Calculated properties

Formula; Symmetry; Case; experiment; Method; Remark; Result
Hf2MoS3Te3; Cm; -; -; rev-vdW-DF2; -; electronic density of states near the Fermi level (within about 0.2 eV) 0.588 states/eV per atom
Sn4SSeTe2; Pm; on the lattice of Pb4SSeTe2; -; LDA; -; electronic density of states near the Fermi level (within about 0.2 eV) 0.105 states/eV per atom
barium iron tantalate; P4/mmm; -; -; PBEsol; -; "electronic density of states near the Fermi level (within about 0.2 eV) 0.243 states/eV per atom; DOS spin polarization near E_F -50.17 %; largest atomic spin magnetic moment 3.372 Bohr magnetons"
Hg3Sb2; Pn-3m; on the lattice of Cd3Sb2; -; r²SCAN; doubtful; electronic density of states near the Fermi level (within about 0.2 eV) 0.393 states/eV per atom
IrRhO4; Cmmm; +0.8% uniaxial strain along [001]; -; PBEsol; -; "electronic density of states near the Fermi level (within about 0.2 eV) 0.507 states/eV per atom; E_strain 0.984 meV per atom; stress along the uniaxial loading direction (positive for tension) 3.793 GPa"
B2 AgMg; Pm-3m; -; C11 = 84 GPa (B2, single crystal, 298 K), C12 = 57.65 GPa (beta', single crystal, 200 K); PBE+D2; -; "electronic density of states near the Fermi level (within about 0.2 eV) 0.292 states/eV per atom; avg. Fermi velocity v_F 12.59 10⁵ m/s; Hill shear modulus 33.98 GPa; Young's modulus E in the Hill approximation 87.56 GPa; C11 95.81 GPa; C12 55.50 GPa"
Ge2SiC; Cm; -; -; WC; doubtful: the k-mesh, or the interpolation on it, may be too coarse; electronic density of states near the Fermi level (within about 0.2 eV) 0.337 states/eV per atom
PtPdCoMn; Pmm2; -; -; LDA; not the ground state; "electronic density of states near the Fermi level (within about 0.2 eV) 1.103 states/eV per atom; avg. Fermi velocity v_F 2.427 10⁵ m/s; DOS spin polarization near E_F -31.64 %; largest atomic spin magnetic moment 3.448 Bohr magnetons"
TiZrN2; P-6m2; -; -; SCAN; -; electronic density of states near the Fermi level (within about 0.2 eV) 0.276 states/eV per atom
MnP-type iron arsenide; Pnma; at 10 GPa; -; PBE; doubtful; electronic density of states near the Fermi level (within about 0.2 eV) 0.277 states/eV per atom
MoSi3C4; P3m1; -; -; WC; -; electronic density of states near the Fermi level (within about 0.2 eV) 0.241 states/eV per atom
Ba2ZrRuO6; Fm-3m; at 1.5 GPa; -; PBE; -; "electronic density of states near the Fermi level (within about 0.2 eV) 0.239 states/eV per atom; DOS spin polarization near E_F -96.59 %; largest atomic spin magnetic moment 1.442 Bohr magnetons"
NbTaCN; P3m1; +1% biaxial strain in the (0001) plane; -; PBE; -; "electronic density of states near the Fermi level (within about 0.2 eV) 0.432 states/eV per atom; avg. Fermi velocity v_F 4.510 10⁵ m/s; E_strain 4.386 meV per atom; average in-plane normal stress (+ tensile, − compressive) 6.480 GPa"
Nb3HfN4; P-6m2; -; -; PBEsol; -; electronic density of states near the Fermi level (within about 0.2 eV) 0.183 states/eV per atom
L12 TiPt3; Pm-3m; -; -; optB88-vdW; doubtful; "electronic density of states near the Fermi level (within about 0.2 eV) 0.467 states/eV per atom; avg. Fermi velocity v_F 2.309 10⁵ m/s"
AlGaCoPd; P4mm; -; -; PBEsol; -; "electronic density of states near the Fermi level (within about 0.2 eV) 0.460 states/eV per atom; avg. Fermi velocity v_F 5.220 10⁵ m/s; DOS spin polarization near E_F 11.66 %; largest atomic spin magnetic moment 0.483 Bohr magnetons"
Sn2CoMgH6; Amm2; -; -; PBE; -; electronic density of states near the Fermi level (within about 0.2 eV) 0.226 states/eV per atom
SrAg4CS; P-6m2; -; -; LAK; -; electronic density of states near the Fermi level (within about 0.2 eV) 0.138 states/eV per atom
ZrHfSi2; P21/m; -; -; PBE+rVV10L; -; electronic density of states near the Fermi level (within about 0.2 eV) 0.238 states/eV per atom
Cd5Mg3Y2; Amm2; -; -; PBEsol; -; electronic density of states near the Fermi level (within about 0.2 eV) 0.539 states/eV per atom
PtNiSi; F-43m; -; -; PBEsol; -; "electronic density of states near the Fermi level (within about 0.2 eV) 0.596 states/eV per atom; avg. Fermi velocity v_F 6.790 10⁵ m/s"
HfZrSiN; R3m; -; -; r²SCAN; -; "electronic density of states near the Fermi level (within about 0.2 eV) 0.412 states/eV per atom; avg. Fermi velocity v_F 6.147 10⁵ m/s"
Co4MoNb; F-43m; -; -; MS2; -; electronic density of states near the Fermi level (within about 0.2 eV) 1.583 states/eV per atom
tungsten trisulphide; Pm-3m; at 4 GPa; -; PBEsol; -; "electronic density of states near the Fermi level (within about 0.2 eV) 0.600 states/eV per atom; avg. Fermi velocity v_F 5.754 10⁵ m/s; relative enthalpy ΔH vs. the P6/mmm polymorph -18.90 meV per atom"
CuCsI3; P6_3/mmc; -; -; LDA; -; electronic density of states near the Fermi level (within about 0.2 eV) 0.910 states/eV per atom
VSi3C4; P3m1; -; -; r²SCAN; -; "electronic density of states near the Fermi level (within about 0.2 eV) 0.167 states/eV per atom; DOS spin polarization near E_F 18.88 %; largest atomic spin magnetic moment 0.775 Bohr magnetons"
β′-ZnAg; -; +2% uniaxial strain along [111]; -; PBE+SOC; -; "electronic density of states near the Fermi level (within about 0.2 eV) 0.241 states/eV per atom; avg. Fermi velocity v_F 14.68 10⁵ m/s"
Pb2SnSr; P4/mmm; -; -; PBEsol; doubtful; "electronic density of states near the Fermi level (within about 0.2 eV) 0.360 states/eV per atom; avg. Fermi velocity v_F 4.821 10⁵ m/s"
NiSbTe4; P2/m; -1.6% uniaxial strain along [100]; -; LDA; -; electronic density of states near the Fermi level (within about 0.2 eV) 0.595 states/eV per atom
NiAl2; I4/mmm; +6.75% shear strain between [001] and [100]; -; r²SCAN; -; "electronic density of states near the Fermi level (within about 0.2 eV) 0.289 states/eV per atom; avg. Fermi velocity v_F 7.283 10⁵ m/s; E_strain 23.82 meV per atom; shear stress 8.550 GPa"
WNbSi4; C2/m; +1.5% biaxial strain in the (100) plane; -; PBE; -; "electronic density of states near the Fermi level (within about 0.2 eV) 0.268 states/eV per atom; E_strain 7.848 meV per atom; average in-plane normal stress (+ tensile, − compressive) 5.957 GPa"
YLa; P-6m2; +1.2% biaxial strain in the (0001) plane; -; PBE; -; "electronic density of states near the Fermi level (within about 0.2 eV) 1.868 states/eV per atom; avg. Fermi velocity v_F 2.705 10⁵ m/s; E_strain 2.408 meV per atom; average in-plane normal stress (+ tensile, − compressive) 0.749 GPa"